intermetallic Hf<sub>4</sub>CoAg (P4/mmm) | DFT-r2SCAN (remark: doubtful; without LO-TO splitting) | highest phonon wavenumber at q = 0 (without LO–TO splitting) 172 cm^-1
intermetallic FePd<sub>3</sub> (C2/m), substitutional Ag on the Pd site (AgPd) (site 3 of 3), 1 out of 24 | DFT-PBEsol (remark: doubtful: it relaxed to a cell whose proportions differ from the given one's by over 8%) | density of states within about 0.4 eV of the Fermi energy 0.871 states/eV per atom | spin polarization P close to the Fermi level -41.21 % | total magnetic moment per cell 32.94 μ_B | maximum atom-resolved spin moment 3.301 μ_B
Sb2Se2Te (R3m), Ge substituting for Sb (next to 6 Se), 1 in 14 | MACE-MPA-0+D3(BJ) (machine-learned potential) | energy of substitution 0.10 eV
titanium silicide (Ti<sub>5</sub>Si<sub>3</sub>) (I4/mcm), neutral Ti monovacancy (VTi) (14-fold site), Si-rich limit, 32-atom supercell | DFT (LDA) (remark: doubtful: it includes the strain energy of another functional's geometry) | formation energy 2.03 eV
magnesium vanadium oxide (MgVO<sub>2</sub>) (C2/m), substitutional Sr on the Mg site (Sr<sub>Mg</sub>), 1 out of 8 | DFT-PBEsol | total magnetic moment per cell 0.047 μ_B | maximum atom-resolved spin moment 2.076 μ_B
Ag4Cu5, (001) film, about 12 Å thick ({531} on the underlying cubic axes), with Pt for the outermost Ag | DFT-PBEsol | E<sub>vac</sub> − E<sub>F</sub> 4.95 eV
magnesium osmium ruthenium oxide (Mg<sub>2</sub>OsRuO<sub>8</sub>) (P2) | SOGGA (remark: doubtful: it includes the strain energy of another functional's geometry) | ΔH<sub>f</sub> -1.52 eV atom⁻¹
Ag<sub>2</sub>CuNTe<sub>4</sub> (P-42<sub>1</sub>m) | vdW-DF3-opt1 | computed bandgap energy 0.00 eV
aluminum gallium telluride (Al<sub>3</sub>GaTe<sub>10</sub>) (P1) | r2SCAN+D3(BJ) | computed bandgap energy 0.94 eV
W<sub>2</sub>Sn<sub>2</sub>S<sub>7</sub>Se (Cm), neutral Se-on-Sn antisite defect (SeSn) (next to 5 S and 1 Se), relative to the pure elements, supercell of 36 atoms | PET-OMat-S (machine-learned potential) | formation energy 1.81 eV
Sc<sub>5</sub>SiSe<sub>4</sub> (I4/m) | DFT-r2SCAN | bulk modulus K 83 GPa
molybdenum niobium aluminum carbide (MoNb<sub>2</sub>AlC<sub>3</sub>) (Cm) | BEEF-vdW | density of states within about 0.4 eV of the Fermi energy 0.373 states/eV per atom
potassium gold cadmium sulfide (KAuCdS<sub>2</sub>) (P2/c), (010) slab, 16.0 Å thick film | r2SCAN+rVV10 | surface energy per unit area 0.64 J/m^2
NaLi2AsO4 (Pmn21), (110) surface, 8.4 Å film | r2SCAN+rVV10 | IP 5.76 eV
K<sub>2</sub>NaTiOF<sub>5</sub> (I4mm), (100) slab, 8.8 Å thick film | SevenNet-l3i5 (machine-learned potential) | surface energy per unit area 0.39 J/m^2
HfZrNb2Sn2 (I4mm) | SOGGA (remark: doubtful: it includes the strain energy of another functional's geometry) | ΔH<sub>f</sub> -0.43 eV atom⁻¹
ilmenite MgTiO<sub>3</sub>, substitutional Y on the Mg site (YMg), 1 out of 8 | SCAN+rVV10 (remark: doubtful: it includes the strain energy of another functional's geometry) | energy of substitution -0.64 eV
La2PtGa (P21/m), (100) surface, 11.4 Å film | DFT-PBEsol | E<sub>vac</sub> − E<sub>F</sub> 3.26 eV
La<sub>2</sub>Bi<sub>2</sub>O<sub>4</sub>IBr<sub>3</sub> (I4mm) | HSE06+D3 | mean atomic volume 23.3 Å³/atom
cesium calcium cadmium telluride (Cs<sub>2</sub>CaCd<sub>2</sub>Te<sub>4</sub>) (P-1), substitutional Rb on the Cs site (RbCs), 1 out of 8 | DFT-PBEsol | energy of substitution 0.17 eV
Ti<sub>4</sub>C<sub>3</sub>O (Cmmm), substitutional B on the C site (BC) (site 2 of 2), 1 out of 12 | PET-OMat-S (machine-learned potential) | energy of substitution 0.81 eV
I (C2), substitutional Te atom (TeI) (site 3 of 4), 1 out of 24 | rVV10 | a-axis length 7.687 Å | lattice parameter b 4.477 Å | c 14.81 Å | avg. dopant–NN distance (2 neighbors) 2.949 Å | relative variation of the volume per atom -0.434 %
calcium silver fluoride (Ca<sub>3</sub>Ag<sub>2</sub>F<sub>8</sub>) (P2/m), (100) slab, 13.3 Å thick film | DFT-HSE06 | IP 6.79 eV
MgNb2Ir2 (P4/mbm) | DFT (LDA) | density of states within about 0.4 eV of the Fermi energy 0.646 states/eV per atom